Relaxed structures from a DFT study of one impact of a neutral 15 eV Ar atom on a rearranged form of amorphous Al2O3 with F; incident along the normal, on a line that passes 1.32 Å from F 0.7 Å above the top and 1.45 Å from Al 0.5 Å below the top

They can include metastable forms, forms that only their symmetry keeps from distorting, and reference structures, such as a clean host or a free molecule. Many lattices were held, and may come from another functional. Learned potentials proposed many of the starting structures, and made any amorphous part.

A slab (72 Al, 16 F, 12 H and 106 O atoms), relaxed in r2SCAN with the first 60 atoms held:
206
Lattice="10.2898 10.699 0 -10.437 10.699 0 0 0 25.4" pbc="T T F"
H 0.559 4.656 2
H 0.485 15.355 2
H -0.83 11.412 2.198
H 9.533 11.412 2.198
H -4.731 10.403 2.731
H 5.632 10.403 2.731
O 0.467 5.129 2.829
O -0.616 10.666 2.761
O 9.748 10.666 2.761
O 0.393 15.828 2.829
H -1.147 6.821 3.071
H -1.221 17.52 3.071
O -5.282 10.394 3.52
O 5.081 10.394 3.52
H -4.587 14.024 3.611
H 5.776 14.024 3.611
O -1.696 6.339 3.703
H -9.363 10.731 3.696
H 1 10.731 3.696
O -1.77 17.038 3.703
O -0.469 2.857 3.856
O -3.055 9.059 3.923
O 7.309 9.059 3.923
O -0.542 13.556 3.856
O -3.043 11.811 4.008
O 7.321 11.811 4.008
O -5.227 13.43 4.013
O 5.137 13.43 4.013
O 2.407 3.369 4.13
Al -0.915 4.684 4.081
Al 1.776 5.05 4.104
O 2.843 6.349 4.106
Al -1.723 10.293 4.097
Al 8.641 10.293 4.097
O 2.334 14.068 4.13
Al -0.988 15.383 4.081
Al 1.702 15.749 4.104
O 2.77 17.048 4.106
O -8.729 11.228 4.281
O 1.634 11.228 4.281
Al 1.059 2.227 4.485
Al 0.985 12.926 4.485
O -2.481 4.029 4.639
Al -4.743 11.76 4.626
Al 5.621 11.76 4.626
O -2.555 14.728 4.639
O -0.754 8.793 4.656
O -0.828 19.492 4.656
Al -1.891 2.212 4.85
Al -4.665 9.097 4.78
Al 5.698 9.097 4.78
Al -1.964 12.911 4.85
Al -2.292 7.673 4.858
Al -2.366 18.371 4.858
O -6.587 9.044 5.201
O 3.776 9.044 5.201
O 0.419 4.942 5.326
Al -6.573 13.875 5.336
Al 3.79 13.875 5.336
O 0.345 15.641 5.326
Al -7.215 7.396 5.421
Al 3.148 7.396 5.421
O -1.019 11.419 5.42
O 9.344 11.419 5.42
Al -7.424 10.636 5.487
Al 2.939 10.636 5.487
O -6.413 12.064 5.485
O 3.95 12.064 5.485
O -3.993 7.593 5.626
O 6.37 7.593 5.626
O -4.434 10.427 5.991
O 5.929 10.427 5.991
Al -3.478 4.107 6.14
Al -0.044 8.284 6.136
Al -3.551 14.806 6.14
Al -0.118 18.983 6.136
O 0.869 2.314 6.235
O 0.795 13.013 6.235
O -5.296 14.83 6.22
O 5.068 14.83 6.22
O 1.603 7.648 6.333
O 1.529 18.347 6.333
O -1.304 7.095 6.408
O -1.377 17.794 6.408
O 2.731 4.133 6.502
O -2.741 13.253 6.541
O 7.623 13.253 6.541
O 2.658 14.832 6.502
Al 0.982 4.007 6.74
O -6.245 6.674 6.692
O 4.119 6.674 6.692
Al 0.908 14.706 6.74
Al 0.261 0.623 6.758
Al 0.188 11.322 6.757
O -8.395 10.656 6.975
O 1.969 10.656 6.975
O -3.121 5.518 7.119
O -3.195 16.217 7.119
O -0.409 9.614 7.211
O -0.483 20.313 7.211
Al -4.497 6.877 7.282
Al 5.866 6.877 7.282
Al 3.967 4.969 7.525
Al 3.893 15.667 7.525
Al -1.482 5.898 7.674
Al -4.418 10.195 7.741
Al 5.945 10.195 7.741
Al -1.555 16.597 7.674
O -0.236 4.588 7.908
O -0.31 15.287 7.908
Al 1.942 7.241 8.036
Al -2.221 12.483 8.039
Al 8.142 12.483 8.039
Al 1.868 17.94 8.036
O -0.445 1.341 8.236
O -0.519 12.04 8.236
O -4.061 8.427 8.28
O 6.302 8.427 8.28
F -6.224 13.915 8.413
F 4.139 13.915 8.413
O 2.452 5.635 8.526
O -3.203 11.175 8.468
O 7.16 11.175 8.468
O 2.378 16.334 8.526
O -5.196 5.746 8.668
O 5.167 5.746 8.668
O 0.27 7.459 8.693
Al -7.805 10.398 8.699
Al 2.558 10.398 8.699
O -5.927 10.59 8.672
O 4.436 10.59 8.672
O 0.196 18.158 8.693
O -7.623 8.535 8.896
O 2.74 8.535 8.896
Al -0.35 9.148 8.869
Al -0.423 19.847 8.869
F -2.094 3.188 9.078
F -2.168 13.887 9.078
O -1.717 5.882 9.484
O -8.114 12.093 9.475
O 2.249 12.093 9.475
O -1.791 16.581 9.484
O -9.511 10.174 9.568
O 0.852 10.174 9.568
Al -0.613 4.349 9.745
Al -0.687 15.048 9.745
Al 0.471 1.187 9.786
Al 0.397 11.886 9.786
Al -6.873 13.254 9.871
Al 3.491 13.254 9.871
Al -3.357 8.426 9.958
Al 7.006 8.426 9.958
O -1.57 8.565 10.001
O -1.643 19.264 10.001
F 0.495 2.995 10.078
F 0.421 13.694 10.078
Al 2.321 5.366 10.296
Al 2.248 16.065 10.296
Al -5.302 5.801 10.417
Al 5.062 5.801 10.417
Al -0.397 7.022 10.408
Al -5.496 10.68 10.436
Al 4.867 10.68 10.436
Al -0.47 17.721 10.408
O 0.603 5.51 10.515
O 0.529 16.209 10.515
O 3.336 4.052 10.69
O -3.893 6.93 10.735
O 6.471 6.93 10.735
Al -7.52 8.296 10.668
Al 2.843 8.296 10.668
O -3.875 9.973 10.731
O 6.488 9.973 10.731
O -5.554 12.444 10.742
O 4.809 12.444 10.742
O 3.262 14.751 10.69
O -0.958 1.113 10.929
O 3.488 6.647 10.883
O -1.031 11.812 10.929
O 3.415 17.346 10.883
Al -2.713 5.527 11.044
Al -2.786 16.226 11.044
F 1.125 7.964 11.133
O -6.731 9.716 11.14
O 3.633 9.716 11.14
F 1.051 18.663 11.133
O -4.244 4.514 11.174
O -4.317 15.213 11.174
O -1.58 4.131 11.292
O -1.654 14.83 11.292
Al -2.527 10.913 11.493
Al 7.837 10.913 11.493
F -1.475 6.667 11.838
Al -4.625 13.545 11.838
Al 5.738 13.545 11.838
F -1.549 17.366 11.838
Al -1.431 2.542 11.981
O -3.157 12.542 12.015
O 7.207 12.542 12.015
Al -1.504 13.241 11.981
F -2.045 9.92 12.723
F 8.318 9.92 12.723
F -0.5 2.54 13.335
F -0.573 13.239 13.335
F -5.384 13.75 13.292
F 4.979 13.75 13.292
